Q: What does rev-vdW-DF2 give for HCO_ads → CH_ads + O_ads on silicon-terminated CoSi2(111) (remark: not checked against measurements)?
A: The surface reaction energy ΔE, each adsorbate in its own cell is 0.34 eV.

Q: What does ωB97M-V//ωB97X-D3(BJ) give for the MoClBr + O⁺ + 2e⁻ channel in the electron ionization of gas-phase MoOClBr (remark: not checked against measurements)?
A: The thermodynamic threshold (T = 0 K) is 20.29 eV.

Task: estimate the HSE06 hybrid DFT result for wz-AlN:Mg,Zr with 16.7% Mg and 16.7% Zr as percentages of all cation sites (σ = 0, single SQS configuration, Al32Mg8Zr8N48) (remark: the same calculation in r2SCAN+rVV10 missed its lab check).
Answer: high-frequency relative permittivity ε∞ perpendicular to c 4.73 and optical dielectric constant along the c-axis 4.93

Task: estimate the PBE0-D3(BJ)//ωB97X-D3(BJ) result for the gas-phase dissociative electron attachment e⁻ + RhCp(PMe3) → RhCp⁻ + PMe3 (remark: not checked against measurements; a ground state's spin is unsure).
Answer: thermodynamic threshold (T = 0 K) 1.39 eV

Q: What does ωB97M-V/SMD//B3LYP-D4 give for neutral aqueous hydrolysis of Ge(GeH3)(SiH3)(OH)–SiH3 (a cluster mimicking SiGe) at the Ge–Si bond (adduct-free direct route in pure H₂O, 3 explicit waters in addition to the reactants) (remark: this method missed its lab check)?
A: The electronic energy of the reactant complex relative to the isolated reactants is -33.8 kJ/mol, the electronic energy of the transition state relative to the separated reactants (Ge-O forms, Ge-Si breaks and H transfer) is 122.7 kJ/mol and the Eel(product complex) − Eel(separated reactants) is -37.8 kJ/mol.

Q: What does dielectric-dependent r²SCAN hybrid on r²SCAN geometries give for the 30-degree Shockley partial in boron phosphide (F-43m) (Burgers vector 1/6⟨112⟩, line along ⟨110⟩, glide plane (111), core structure: glide set, with its core atoms paired along the line, dipole array with cores 15 Å apart) (remark: not checked against measurements)?
A: The total energy per unit length of dislocation line, E_core + Eel + ESF, B/P core average is 0.820 eV/Å.

Q: What does HSE06 on r²SCAN geometries give for an O atom (bonded to 1 In and 3 Zn at 1.92 to 2.29 Å) (the lower in coupling of 2 such) in amorphous In-Ga-Zn oxide (In:Ga:Zn = 1:1:2) (defect-free, quenched sample 6) (remark: such values missed their lab check; a learned potential made the glass; the sign means little, as η is near 1)?
A: The ¹⁷O NMR quadrupolar coupling parameter C_Q is 2.13 MHz.

Q: What does DD-PBE0 give for one extra H2O molecule (intact or dissociated into two OH groups) in a-InGaZnO4 (cooling rate 270 K/ps) (mean over sites next to voids) (remark: a learned potential made the glass; not checked against measurements, and a related check on crystals missed)?
A: The energy change on splitting the molecule into two hydroxyl groups is -0.71 eV.

Task: estimate the ωB97X-D3(BJ) result for gaseous Mg(OEt)2 (name: diethoxomagnesium).
Answer: Mg–O distance (center to ligand) 1.763 Å and O–Mg–O valence angle 180 degrees

Q: What does scalar-relativistic Hartree-Fock give for an isolated pair of neutral Ba and Au atoms (lowest electronic state found, head-on collision, by centre-of-mass energy) (remark: not checked against measurements)?
A: The closest-approach distance at 1000 eV is 0.783 Å and the closest-approach distance at 3000 eV is 0.576 Å.

Task: estimate the r2SCAN meta-GGA result for an In atom (bonded to 5 O; 3.85 Å from the defect) at an O vacancy (charge +2; the missing O was bonded to 2 In, 1 Ga and 1 Zn; nearest metals Zn at 1.9 Å, Ga at 2.0 Å, In at 2.4 Å, In at 2.6 Å and Ga at 3.3 Å) in non-crystalline In–Ga–Zn oxide with [In]:[Ga]:[Zn] = 2:1:2 (remark: not checked against measurements; a learned potential made the glass; without the cell's charged background, about 0.2 eV higher per unit of positive charge; with the core hole its sign may differ).
Answer: In 1s BE shift (initial state only) vs. mean In BE of the defect-free film 0.14 eV and initial-state chemical shift of the In 1s XPS binding energy from the same atom's defect-free value 0.46 eV

Task: estimate the B2GP-PLYP-D3(BJ)//ωB97X-D3(BJ) result for the gas-phase dissociative ionization e⁻ + AlCpH2 → AlCpH⁺ + H + 2 e⁻ (remark: not checked against measurements).
Answer: thermodynamic threshold (T = 0 K) 8.59 eV